{"formula": "B4C", "sg": "Cm", "case": "element: C", "xc": "r2SCAN, with a core hole", "mean C 1s binding energy with a core hole [eV]": 282.44, "range of the C 1s binding energies over the sites [eV]": 2.16}